{"compound": "Li₇Ag₂As₃", "space_group": "I4̄m2, No. 119", "method": "r²SCAN", "r2SCAN high-frequency relative permittivity": 11.30}
{"compound": "Li₅AgAs₂", "space_group": "P3m1, No. 156", "method": "HSE", "enthalpy of formation [eV atom⁻¹]": -0.68}